Relaxed structures from a DFT study of an O vacancy near the interface of amorphous Al2O3 on bixbyite In2O3(001)

They can include metastable forms and reference structures, such as a clean host or a free molecule. Learned potentials proposed many of the starting structures, and made any amorphous part.

A periodic cell (Al44In48O137, charge +2), relaxed in r2SCAN:
229
Lattice="10.1571 0 0 0 10.1571 0 0 0 26.5713" pbc="T T T"
O 6.536 4.199 0.048
O 8.803 6.304 0.008
O 1.899 4.443 0.061
O 3.805 9.49 0.35
In 7.804 2.765 1.144
In 0.121 4.941 1.072
In 2.515 7.897 1.111
In 5.23 0.655 1.21
In 2.722 2.874 1.197
In 5.277 5.557 1.246
In 7.56 7.806 1.173
In 0.083 9.997 1.201
O 1.142 6.499 2.148
O 6.253 9.178 2.121
O 9.216 1.356 2.159
O 4.174 4.13 2.207
O 3.931 6.885 2.321
O 1.605 9.273 2.438
O 3.606 1.403 2.499
O 8.707 4.21 2.469
O 6.732 6.406 2.517
O 9.01 8.735 2.494
O 6.425 1.83 2.598
O 1.334 3.712 2.612
In 7.725 0.216 3.373
In 2.615 5.307 3.354
In 9.942 2.773 3.715
In 0.402 7.813 3.713
In 5.476 7.84 3.691
In 4.869 2.757 3.769
In 2.629 0.243 4.023
In 7.742 5.282 4.067
O 3.94 8.791 4.74
O 1.313 1.787 4.822
O 6.407 3.737 4.825
O 9.041 6.862 4.813
O 8.699 1.343 4.879
O 3.615 4.196 4.897
O 1.673 6.421 4.884
O 6.73 9.25 4.864
O 6.27 6.499 5.226
O 1.21 9.182 5.205
O 4.065 1.399 5.257
O 9.17 4.101 5.261
In 0.113 0.559 6.239
In 2.633 7.838 6.235
In 7.707 7.828 6.24
In 5.183 10.032 6.236
In 2.655 2.762 6.252
In 7.741 2.757 6.256
In 5.192 4.958 6.26
In 0.114 5.636 6.259
O 6.303 1.419 7.181
O 1.237 4.099 7.213
O 4.063 6.497 7.192
O 9.15 9.167 7.17
O 3.611 9.26 7.539
O 1.694 1.324 7.575
O 9.09 1.783 7.647
O 6.772 4.187 7.562
O 8.697 6.412 7.561
O 1.307 6.868 7.649
O 6.374 8.806 7.629
O 4.003 3.716 7.669
In 7.731 0.213 8.413
In 2.657 5.293 8.45
In 0.483 2.743 8.781
In 5.55 2.755 8.793
In 4.844 7.834 8.765
In 9.926 7.836 8.776
In 2.656 0.21 9.117
In 7.758 5.289 9.112
O 6.405 6.867 9.837
O 6.779 1.328 9.936
O 4 1.772 9.927
O 9.107 3.711 9.874
O 1.318 8.796 9.888
O 8.706 9.256 9.939
O 1.706 4.162 9.993
O 3.627 6.418 9.966
O 6.362 4.102 10.313
O 9.192 6.474 10.338
O 4.074 9.19 10.312
O 1.239 1.404 10.359
In 5.192 0.561 11.318
In 7.793 2.747 11.281
In 0.144 4.92 11.316
In 5.249 5.644 11.289
In 7.718 7.824 11.286
In 2.675 7.852 11.303
In 0.11 10.031 11.309
In 2.675 2.714 11.355
O 4.139 4.065 12.179
O 6.274 9.161 12.231
O 1.249 6.455 12.347
O 9.181 1.402 12.381
O 6.428 1.841 12.611
O 6.813 6.384 12.613
O 9.088 8.795 12.649
O 8.781 4.141 12.653
O 4.029 6.908 12.686
O 1.676 9.222 12.657
O 3.631 1.336 12.847
O 1.385 3.682 12.784
In 7.665 0.162 13.426
In 2.757 5.297 13.403
In 4.951 2.775 13.827
In 0.397 7.766 13.783
In 10.014 2.74 13.925
In 5.524 7.761 13.924
In 7.907 5.325 14.16
In 2.575 0.082 14.265
O 3.985 4.37 14.843
O 8.958 6.981 14.896
O 6.981 8.978 14.877
O 6.761 3.586 15.047
O 4.168 9.07 15.005
O 1.094 1.42 15.093
O 8.71 1.12 15.197
O 5.846 1.279 15.16
O 6.172 6.193 15.276
O 2.139 6.263 15.257
O 9.384 4.153 15.381
O 1.135 8.898 15.439
Al 7.3 2.026 15.771
Al 7.992 8.067 15.919
Al 4.808 0.196 16.037
Al 10.15 0.164 16.081
Al 5.985 4.722 16.183
O 3.389 1.212 16.293
Al 3.123 4.956 16.3
O 1.682 3.884 16.454
Al 1.735 7.342 16.631
Al 1.933 2.087 16.737
Al 0.125 4.773 16.746
O 9.138 9.037 16.907
O 4.667 4.053 17.162
O 0.21 6.498 17.251
O 7.044 7.621 17.346
O 7.455 4.855 17.352
O 0.645 1.054 17.526
O 7.381 2.072 17.547
O 5.671 9.996 17.506
O 3.084 6.223 17.595
O 1.46 8.528 17.991
Al 9.856 8.063 18.301
Al 8.042 3.506 18.385
O 9.819 3.947 18.369
Al 7.442 6.279 18.354
Al 5.889 8.452 18.422
O 2.453 2.735 18.515
Al 4.174 3.147 18.571
Al 6.598 0.848 18.684
O 4.243 8.175 18.941
Al 0.776 0.609 19.239
O 5.94 6.398 19.23
Al 3.906 6.346 19.256
Al 2.623 8.676 19.267
O 5.071 1.778 19.409
Al 1.113 3.501 19.438
O 8.754 6.897 19.409
O 6.853 9.392 19.552
O 9.757 9.43 19.612
O 6.962 3.854 19.724
O 4.229 4.487 19.709
O 2.475 0.19 19.771
O 7.762 1.398 20.059
O 2.272 7.194 20.128
O 0.304 2.073 20.154
O 1.839 4.619 20.624
Al 5.924 5.18 20.596
Al 8.248 9.774 20.63
Al 3.968 0.902 20.742
Al 6.481 2.477 20.908
O 4.428 6.245 21.204
Al 8.498 6.738 21.2
Al 1.577 6.217 21.379
Al 9.251 2.178 21.496
O 3.093 2.294 21.483
Al 3.631 4.087 21.456
O 7.268 5.63 21.735
O 5.551 1.12 21.764
O 5.451 3.841 21.787
O 7.866 8.318 21.792
O 3.779 9.367 21.769
O 10.02 6.105 21.899
O 9.144 0.463 22.005
O 7.776 2.877 22.096
Al 4.019 7.622 22.163
O 0.202 3.272 22.464
Al 1.864 2.634 22.821
O 2.399 7.153 22.761
O 1.491 0.775 22.961
Al 6.968 4.143 23.041
O 2.825 4.245 23.052
Al 2.954 9.998 23.173
Al 9.98 4.858 23.251
Al 10.097 0.027 23.385
Al 6.993 8.258 23.359
Al 5.678 1.131 23.516
O 5.245 7.647 23.508
O 0.021 8.509 23.924
O 6.865 9.954 24.036
O 4.043 0.817 24.149
O 8.504 4.597 24.112
O 6.106 2.692 24.165
O 6.186 5.183 24.27
Al 1.545 7.595 24.316
O 0.976 5.731 24.356
O 7.926 7.273 24.479
O 1.602 2.867 24.604
O 2.611 9.036 24.578
O 9.426 0.998 24.756
Al 5.117 6.408 24.813
Al 2.3 4.543 24.864
Al 7.614 5.598 25.335
Al 7.897 0.319 25.408
O 4.01 5.084 25.373
Al 5.273 3.521 25.474
Al 9.425 7.713 25.454
Al 0.37 2.159 25.602
Al 3.118 0.38 25.702
O 1.023 7.713 26.117
O 4.212 2.219 26.344
O 5.98 6.875 26.302
O 8.693 9.131 26.338
O 1.501 1.016 26.494
O 6.957 1.161 26.561
O 9.53 3.191 26.561

A periodic cell (Al44In48O137), relaxed in r2SCAN:
229
Lattice="10.1571 0 0 0 10.1571 0 0 0 26.5713" pbc="T T T"
O 6.521 4.217 0.004
O 8.78 6.321 0.004
O 1.909 4.472 0.101
O 3.865 9.56 0.31
In 7.833 2.783 1.117
In 0.119 4.979 1.109
In 2.582 7.93 1.098
In 5.279 0.66 1.221
In 2.72 2.866 1.225
In 7.604 7.828 1.192
In 0.136 10.016 1.181
In 5.3 5.589 1.266
O 9.242 1.377 2.135
O 6.282 9.182 2.13
O 4.194 4.13 2.188
O 1.167 6.523 2.15
O 3.967 6.9 2.373
O 1.654 9.296 2.435
O 3.645 1.41 2.503
O 8.714 4.215 2.463
O 6.771 6.415 2.515
O 9.047 8.762 2.491
O 6.464 1.849 2.584
O 1.348 3.732 2.627
In 7.759 0.223 3.372
In 2.644 5.33 3.357
In 9.961 2.772 3.712
In 0.427 7.827 3.709
In 5.492 7.846 3.711
In 4.895 2.764 3.762
In 2.657 0.247 4.027
In 7.761 5.286 4.07
O 1.332 1.789 4.83
O 6.426 3.737 4.836
O 9.062 6.869 4.819
O 3.963 8.805 4.779
O 8.721 1.343 4.888
O 3.636 4.2 4.902
O 1.688 6.423 4.902
O 6.755 9.261 4.877
O 6.294 6.499 5.241
O 1.227 9.183 5.219
O 4.089 1.413 5.27
O 9.184 4.098 5.265
In 0.128 0.554 6.238
In 2.669 2.765 6.246
In 2.646 7.839 6.241
In 7.726 7.832 6.239
In 5.197 10.033 6.24
In 7.755 2.754 6.254
In 5.203 4.96 6.257
In 0.131 5.638 6.251
O 6.316 1.415 7.204
O 1.244 4.096 7.223
O 4.076 6.493 7.21
O 9.167 9.165 7.195
O 1.704 1.325 7.589
O 6.777 4.176 7.574
O 8.71 6.405 7.573
O 6.389 8.802 7.648
O 3.625 9.257 7.566
O 9.095 1.776 7.66
O 4.007 3.714 7.685
O 1.322 6.864 7.672
In 7.741 0.207 8.417
In 2.662 5.286 8.449
In 0.488 2.738 8.775
In 5.551 2.743 8.789
In 4.851 7.829 8.765
In 9.931 7.825 8.777
In 2.657 0.199 9.119
In 7.761 5.277 9.106
O 6.402 6.851 9.85
O 4.005 1.757 9.942
O 9.106 3.692 9.884
O 1.315 8.786 9.912
O 6.777 1.307 9.961
O 1.709 4.154 10.005
O 3.626 6.405 9.982
O 8.703 9.246 9.96
O 6.364 4.085 10.324
O 4.071 9.174 10.337
O 1.235 1.391 10.374
O 9.186 6.464 10.354
In 5.191 0.545 11.324
In 7.78 2.726 11.283
In 0.134 4.9 11.307
In 5.238 5.623 11.28
In 2.671 7.835 11.306
In 7.713 7.811 11.282
In 0.106 10.016 11.312
In 2.672 2.698 11.351
O 4.141 4.039 12.18
O 6.266 9.14 12.251
O 9.17 1.38 12.396
O 1.232 6.435 12.358
O 6.796 6.375 12.619
O 6.426 1.818 12.65
O 8.761 4.122 12.651
O 4.017 6.884 12.698
O 9.078 8.781 12.664
O 1.663 9.194 12.681
O 1.365 3.657 12.778
O 3.623 1.305 12.859
In 7.66 0.131 13.436
In 2.741 5.272 13.38
In 4.925 2.735 13.849
In 0.382 7.745 13.789
In 9.999 2.721 13.912
In 5.518 7.741 13.923
In 7.875 5.308 14.143
In 2.582 0.048 14.274
O 3.857 4.263 14.821
O 8.923 6.971 14.89
O 6.966 8.961 14.908
O 4.153 9.011 15.019
O 1.077 1.385 15.082
O 6.73 3.557 15.08
O 8.694 1.1 15.216
O 5.809 1.228 15.214
O 9.343 4.141 15.349
O 2.137 6.248 15.26
O 6.122 6.151 15.271
O 1.12 8.864 15.469
Al 7.266 1.987 15.774
Al 7.99 8.056 15.948
Al 4.798 0.106 16.085
Al 10.139 0.146 16.08
Al 6.019 4.72 16.23
O 3.371 1.142 16.284
Al 3.065 4.911 16.28
O 1.619 3.839 16.435
Al 1.685 7.303 16.64
Al 1.928 2.05 16.704
Al 0.077 4.757 16.71
O 9.14 9.033 16.93
O 4.648 4.057 17.12
O 0.132 6.485 17.207
O 7.455 4.843 17.386
O 7.071 7.577 17.372
O 0.651 1.031 17.519
O 7.322 2.023 17.55
O 2.875 6.097 17.643
O 5.582 9.854 17.593
O 1.485 8.454 18.05
O 9.775 3.908 18.31
Al 9.878 8.076 18.336
Al 8.013 3.448 18.382
Al 7.597 6.279 18.388
O 2.477 2.709 18.463
Al 4.193 3.133 18.528
Al 5.87 8.257 18.576
Al 6.553 0.765 18.688
O 4.174 7.934 19.011
Al 0.796 0.626 19.236
Al 1.112 3.525 19.312
O 5.065 1.771 19.389
Al 3.397 6.151 19.381
O 6.239 6.543 19.425
O 8.912 6.898 19.438
Al 2.626 8.647 19.363
O 4.312 4.492 19.642
O 6.836 9.366 19.6
O 9.768 9.468 19.603
O 6.968 3.848 19.725
O 2.499 0.201 19.756
O 7.769 1.397 20.035
O 0.336 2.113 20.122
O 1.902 4.815 20.228
O 2.18 7.273 20.368
Al 5.969 5.233 20.583
Al 8.263 9.758 20.634
Al 3.963 0.935 20.744
Al 6.477 2.486 20.89
O 4.32 6.16 21.225
Al 8.568 6.715 21.222
Al 9.215 2.183 21.432
Al 3.711 4.152 21.391
O 3.115 2.389 21.464
Al 1.686 6.053 21.623
O 5.544 1.14 21.737
O 5.462 3.867 21.772
O 7.33 5.596 21.753
O 7.922 8.303 21.786
O 3.758 9.405 21.761
O 10.069 6.06 21.948
O 9.159 0.48 21.977
O 7.748 2.845 22.096
Al 3.998 7.642 22.131
O 0.127 3.311 22.384
Al 1.788 2.727 22.694
O 2.49 4.547 22.661
O 1.498 0.86 22.888
O 2.474 7.207 22.927
Al 6.987 4.141 23.05
Al 2.949 10.065 23.177
Al 9.942 4.86 23.3
Al 7.022 8.262 23.343
Al 10.122 0.077 23.367
O 5.273 7.665 23.43
Al 5.723 1.147 23.49
O 0.016 8.56 23.9
O 6.912 9.977 23.994
O 4.086 0.866 24.098
O 6.107 2.718 24.135
O 8.478 4.565 24.153
O 6.181 5.215 24.217
O 0.9 5.784 24.41
O 7.94 7.263 24.448
Al 1.552 7.724 24.383
O 1.616 3.007 24.484
O 2.545 9.208 24.618
O 9.471 1.055 24.735
Al 5.069 6.405 24.739
Al 2.203 4.654 24.948
O 3.958 5.012 25.147
Al 7.935 0.349 25.39
Al 5.248 3.52 25.447
Al 7.557 5.612 25.355
Al 9.411 7.716 25.44
Al 0.424 2.236 25.567
Al 3.2 0.521 25.709
O 0.99 7.773 26.126
O 5.935 6.845 26.236
O 4.194 2.231 26.297
O 8.679 9.146 26.303
O 1.58 1.161 26.465
O 6.971 1.206 26.512
O 9.567 3.244 26.532

A periodic cell (Al44In48O137, charge +1, net moment 1 μB), relaxed in r2SCAN:
229
Lattice="10.1571 0 0 0 10.1571 0 0 0 26.5713" pbc="T T T"
O 6.53 4.194 0.036
O 8.802 6.303 0.003
O 1.896 4.429 0.056
O 3.83 9.505 0.334
In 7.808 2.767 1.149
In 0.126 4.946 1.078
In 2.535 7.898 1.1
In 5.245 0.641 1.228
In 2.718 2.866 1.21
In 7.581 7.802 1.19
In 0.104 10 1.214
In 5.287 5.56 1.26
O 1.151 6.499 2.15
O 6.267 9.17 2.135
O 9.223 1.36 2.163
O 4.183 4.119 2.203
O 3.946 6.884 2.342
O 1.63 9.268 2.446
O 3.619 1.4 2.506
O 8.714 4.209 2.474
O 6.748 6.4 2.526
O 9.025 8.738 2.504
O 6.438 1.828 2.604
O 1.341 3.717 2.62
In 7.74 0.213 3.384
In 2.629 5.313 3.357
In 9.952 2.771 3.72
In 0.418 7.811 3.717
In 5.481 7.834 3.705
In 4.88 2.756 3.773
In 2.642 0.24 4.03
In 7.755 5.28 4.075
O 1.324 1.787 4.833
O 6.417 3.734 4.838
O 9.055 6.861 4.826
O 3.953 8.794 4.766
O 8.711 1.34 4.894
O 3.627 4.197 4.906
O 1.685 6.418 4.899
O 6.742 9.25 4.88
O 6.285 6.497 5.242
O 1.22 9.179 5.22
O 4.076 1.403 5.271
O 9.181 4.097 5.272
In 0.124 0.557 6.245
In 2.643 7.838 6.244
In 7.719 7.829 6.246
In 5.194 10.032 6.242
In 2.665 2.764 6.255
In 7.751 2.755 6.261
In 5.201 4.958 6.264
In 0.127 5.636 6.262
O 6.312 1.418 7.199
O 1.247 4.099 7.229
O 4.075 6.495 7.21
O 9.162 9.167 7.19
O 1.704 1.327 7.59
O 6.781 4.184 7.577
O 8.71 6.412 7.576
O 6.387 8.806 7.646
O 3.623 9.259 7.559
O 9.098 1.783 7.663
O 4.01 3.716 7.684
O 1.321 6.866 7.669
In 7.741 0.212 8.419
In 2.668 5.292 8.457
In 0.493 2.744 8.786
In 5.559 2.755 8.797
In 4.855 7.834 8.77
In 9.937 7.835 8.781
In 2.667 0.211 9.123
In 7.768 5.288 9.116
O 4.012 1.774 9.946
O 9.119 3.712 9.889
O 6.413 6.866 9.851
O 1.325 8.798 9.905
O 6.79 1.326 9.952
O 1.718 4.165 10.012
O 3.636 6.415 9.985
O 8.714 9.258 9.956
O 6.371 4.1 10.329
O 4.082 9.19 10.33
O 1.249 1.407 10.376
O 9.2 6.476 10.354
In 5.204 0.561 11.322
In 7.802 2.746 11.286
In 0.155 4.922 11.322
In 5.257 5.645 11.294
In 7.728 7.824 11.29
In 2.683 7.852 11.308
In 0.118 10.031 11.312
In 2.683 2.717 11.364
O 4.148 4.067 12.199
O 6.282 9.161 12.243
O 9.193 1.403 12.393
O 1.258 6.455 12.362
O 6.441 1.839 12.626
O 6.82 6.387 12.624
O 8.792 4.141 12.664
O 4.036 6.912 12.701
O 9.094 8.798 12.661
O 1.681 9.222 12.67
O 1.401 3.685 12.807
O 3.638 1.34 12.865
In 7.677 0.162 13.429
In 2.77 5.302 13.415
In 4.959 2.778 13.829
In 0.403 7.768 13.789
In 10.022 2.743 13.93
In 5.533 7.769 13.926
In 7.914 5.328 14.165
In 2.579 0.084 14.271
O 4.021 4.398 14.864
O 8.964 6.983 14.906
O 6.985 8.988 14.886
O 6.764 3.59 15.049
O 4.171 9.073 15.016
O 1.095 1.418 15.103
O 8.712 1.122 15.208
O 5.84 1.289 15.177
O 6.188 6.208 15.287
O 2.14 6.263 15.269
O 9.385 4.151 15.39
O 1.138 8.898 15.451
Al 7.3 2.03 15.775
Al 7.99 8.065 15.924
Al 4.807 0.199 16.048
Al 10.15 0.164 16.088
Al 5.965 4.727 16.169
O 3.388 1.211 16.31
Al 3.124 4.962 16.313
O 1.685 3.885 16.454
Al 1.733 7.347 16.639
Al 1.93 2.087 16.747
Al 0.127 4.774 16.751
O 9.138 9.037 16.912
O 4.664 4.055 17.175
O 7.445 4.857 17.349
O 0.21 6.498 17.258
O 7.045 7.628 17.355
O 0.64 1.055 17.533
O 5.669 9.993 17.515
O 7.379 2.072 17.55
O 3.082 6.228 17.605
O 1.454 8.53 18.001
Al 9.851 8.062 18.309
Al 8.034 3.51 18.382
O 9.813 3.948 18.369
Al 7.437 6.278 18.354
Al 5.885 8.448 18.434
O 2.446 2.74 18.52
Al 4.168 3.15 18.58
Al 6.593 0.848 18.69
O 4.235 8.182 18.948
Al 0.769 0.61 19.246
O 5.934 6.405 19.227
Al 3.897 6.353 19.27
Al 2.615 8.678 19.281
O 5.064 1.779 19.408
Al 1.105 3.503 19.443
O 8.75 6.898 19.409
O 6.846 9.395 19.561
O 9.749 9.431 19.617
O 6.952 3.858 19.719
O 4.222 4.494 19.714
O 2.467 0.193 19.774
O 7.756 1.401 20.06
O 2.262 7.194 20.135
O 0.295 2.075 20.154
O 1.833 4.625 20.617
Al 5.92 5.189 20.599
Al 8.24 9.778 20.639
Al 3.966 0.901 20.749
Al 6.476 2.484 20.909
O 4.431 6.264 21.201
Al 8.497 6.743 21.206
Al 1.577 6.215 21.395
Al 9.245 2.183 21.501
O 3.088 2.297 21.472
Al 3.627 4.081 21.456
O 7.269 5.631 21.724
O 5.551 1.125 21.761
O 5.446 3.846 21.782
O 7.86 8.322 21.793
O 3.772 9.374 21.768
O 10.017 6.107 21.899
O 9.138 0.468 22.007
O 7.769 2.882 22.095
Al 4.02 7.632 22.175
O 0.194 3.28 22.454
Al 1.855 2.638 22.813
O 2.402 7.158 22.765
O 1.486 0.781 22.942
O 2.812 4.25 23.036
Al 6.965 4.146 23.051
Al 2.946 10.006 23.179
Al 9.973 4.861 23.259
Al 10.098 0.033 23.389
Al 6.991 8.263 23.368
Al 5.685 1.138 23.515
O 5.242 7.657 23.514
O 0.022 8.513 23.912
O 6.87 9.964 24.033
O 4.045 0.833 24.128
O 8.496 4.598 24.114
O 6.098 2.706 24.158
O 6.188 5.209 24.246
O 0.978 5.727 24.344
Al 1.546 7.606 24.325
O 7.934 7.276 24.468
O 1.592 2.869 24.589
O 2.609 9.051 24.58
O 9.431 1.004 24.756
Al 5.104 6.403 24.818
Al 2.295 4.539 24.865
Al 7.597 5.608 25.341
Al 7.902 0.321 25.417
O 4.012 5.054 25.351
Al 5.258 3.505 25.484
Al 9.423 7.715 25.455
Al 0.376 2.165 25.612
Al 3.152 0.433 25.714
O 1.014 7.703 26.105
O 4.193 2.199 26.326
O 5.993 6.858 26.292
O 8.688 9.131 26.335
O 1.522 1.04 26.496
O 6.952 1.174 26.552
O 9.528 3.198 26.558

A periodic cell (Al44In48O137, charge +1, net moment 1 μB), relaxed in r2SCAN:
229
Lattice="10.1571 0 0 0 10.1571 0 0 0 26.5713" pbc="T T T"
O 1.446 1.107 0.015
O 6.916 1.089 0.036
O 6.478 4.025 0.16
O 3.712 9.468 0.349
In 5.107 5.548 1.085
In 2.485 7.89 1.087
In 2.662 2.764 1.25
In 0.037 4.958 1.157
In 7.484 7.736 1.181
In 0.06 9.949 1.163
In 5.18 0.522 1.262
In 7.703 2.635 1.302
O 9.23 1.346 2.135
O 1.116 6.465 2.122
O 4.111 4.07 2.172
O 6.218 9.108 2.196
O 3.86 6.837 2.334
O 8.682 4.149 2.478
O 6.638 6.285 2.481
O 8.968 8.682 2.48
O 1.556 9.229 2.456
O 3.579 1.336 2.553
O 1.301 3.709 2.633
O 6.373 1.707 2.683
In 7.716 0.115 3.413
In 2.612 5.28 3.369
In 9.938 2.727 3.747
In 5.427 7.744 3.697
In 0.372 7.784 3.712
In 4.823 2.719 3.781
In 2.603 0.181 4.051
In 7.689 5.245 4.055
O 1.3 1.748 4.846
O 6.379 3.686 4.831
O 9.01 6.817 4.808
O 3.92 8.738 4.764
O 8.689 1.287 4.883
O 3.596 4.161 4.913
O 1.641 6.388 4.884
O 6.705 9.181 4.903
O 6.25 6.448 5.244
O 1.181 9.136 5.231
O 4.039 1.359 5.293
O 9.136 4.061 5.262
In 2.613 7.797 6.246
In 5.168 9.988 6.243
In 0.097 0.518 6.258
In 2.641 2.723 6.269
In 7.718 2.714 6.253
In 5.174 4.915 6.271
In 0.091 5.596 6.252
In 7.687 7.784 6.252
O 6.287 1.382 7.198
O 1.22 4.066 7.222
O 4.05 6.461 7.208
O 9.132 9.131 7.191
O 1.675 1.292 7.597
O 6.761 4.151 7.574
O 8.689 6.378 7.571
O 3.595 9.222 7.558
O 9.072 1.754 7.658
O 3.986 3.684 7.691
O 1.291 6.828 7.662
O 6.364 8.772 7.656
In 7.715 0.181 8.42
In 2.645 5.266 8.455
In 0.468 2.717 8.784
In 5.545 2.729 8.798
In 4.831 7.805 8.771
In 9.92 7.811 8.778
In 2.654 0.187 9.124
In 7.748 5.266 9.114
O 3.998 1.753 9.943
O 9.105 3.697 9.884
O 6.4 6.848 9.853
O 1.311 8.776 9.899
O 6.778 1.308 9.952
O 1.699 4.144 10.005
O 3.618 6.393 9.983
O 8.702 9.241 9.954
O 6.358 4.083 10.328
O 9.184 6.459 10.349
O 4.074 9.172 10.329
O 1.239 1.391 10.374
In 5.193 0.548 11.322
In 7.793 2.735 11.283
In 0.145 4.912 11.315
In 5.25 5.634 11.295
In 2.674 7.838 11.305
In 7.718 7.814 11.289
In 0.107 10.018 11.307
In 2.674 2.704 11.357
O 4.14 4.058 12.187
O 6.277 9.154 12.245
O 9.187 1.398 12.388
O 1.248 6.448 12.358
O 6.434 1.835 12.621
O 6.815 6.381 12.626
O 8.785 4.136 12.662
O 4.035 6.907 12.698
O 9.089 8.79 12.659
O 1.682 9.219 12.659
O 1.394 3.681 12.794
O 3.642 1.337 12.858
In 7.674 0.165 13.425
In 2.764 5.294 13.403
In 4.96 2.782 13.826
In 0.407 7.771 13.784
In 10.018 2.748 13.925
In 5.53 7.769 13.929
In 7.921 5.338 14.162
In 2.585 0.087 14.258
O 4.008 4.386 14.844
O 8.971 6.991 14.908
O 6.989 8.996 14.884
O 4.18 9.087 15.018
O 1.113 1.438 15.085
O 6.779 3.609 15.05
O 8.727 1.138 15.202
O 5.862 1.304 15.17
O 6.187 6.217 15.291
O 2.172 6.287 15.252
O 9.402 4.169 15.39
O 1.151 8.917 15.43
Al 7.319 2.051 15.77
Al 8.008 8.088 15.919
Al 4.819 0.222 16.039
Al 0.016 0.187 16.075
Al 6.004 4.743 16.187
O 3.406 1.241 16.294
Al 3.151 4.982 16.298
O 1.705 3.914 16.443
Al 1.777 7.37 16.62
Al 1.952 2.12 16.726
Al 0.15 4.801 16.745
O 9.164 9.057 16.9
O 4.686 4.076 17.165
O 0.253 6.527 17.243
O 7.061 7.656 17.349
O 7.471 4.887 17.358
O 0.669 1.087 17.512
O 7.406 2.116 17.545
O 5.687 10.038 17.508
O 3.12 6.253 17.589
O 1.505 8.565 17.966
Al 9.904 8.088 18.285
Al 8.068 3.543 18.395
O 9.843 3.99 18.374
Al 7.462 6.314 18.354
Al 5.922 8.499 18.427
O 2.466 2.778 18.514
Al 4.188 3.183 18.579
Al 6.614 0.904 18.677
O 4.276 8.211 18.935
Al 0.829 0.659 19.224
Al 3.92 6.387 19.261
O 5.974 6.453 19.25
Al 2.657 8.715 19.255
O 5.106 1.822 19.401
O 8.795 6.92 19.386
Al 1.135 3.541 19.455
O 6.901 9.462 19.532
O 9.818 9.474 19.581
O 2.522 0.23 19.743
O 6.991 3.911 19.736
O 4.267 4.529 19.709
O 7.806 1.469 20.053
O 0.318 2.101 20.137
O 2.282 7.23 20.092
O 1.879 4.675 20.622
Al 5.941 5.236 20.604
Al 8.33 9.847 20.575
Al 3.997 0.92 20.74
Al 6.501 2.534 20.917
O 4.423 6.281 21.212
Al 8.542 6.769 21.178
O 3.126 2.336 21.414
Al 1.632 6.283 21.379
Al 9.241 2.212 21.49
Al 3.653 4.133 21.46
O 7.278 5.706 21.749
O 7.971 8.391 21.674
O 5.567 1.172 21.753
O 5.475 3.91 21.81
O 3.805 9.387 21.762
O 10.067 6.148 21.877
O 9.146 0.506 22.026
O 7.768 2.925 22.118
Al 4.084 7.65 22.221
O 0.248 3.295 22.376
Al 1.883 2.596 22.737
O 1.495 0.744 22.817
O 2.425 7.221 22.77
O 2.862 4.219 23.05
Al 6.965 4.242 23.058
Al 10.079 4.863 23.182
Al 7.075 8.58 23.162
Al 2.94 9.993 23.167
Al 10.122 0.075 23.43
O 5.436 7.801 23.391
Al 5.662 1.225 23.51
O 10.128 8.5 23.905
O 6.933 0.002 23.973
O 8.592 4.576 23.983
O 4.038 0.829 24.112
O 6.065 2.756 24.219
O 1.06 5.668 24.335
Al 1.524 7.607 24.34
O 7.741 7.568 24.428
O 1.623 2.729 24.49
O 6.352 5.186 24.51
O 2.508 9.12 24.6
O 9.486 1.052 24.832
Al 6.124 6.858 24.781
Al 2.329 4.393 24.851
Al 7.934 0.359 25.436
Al 9.309 7.67 25.409
Al 5.155 3.37 25.603
Al 7.904 4.68 25.619
Al 3.102 0.456 25.728
Al 0.388 2.402 25.707
O 3.898 4.633 25.706
O 0.933 7.644 26.096
O 9.068 3.362 26.313
O 8.664 9.102 26.341
O 4.152 1.98 26.403
O 8.704 6.173 26.443
O 1.417 3.93 26.509
O 5.821 7.136 26.46
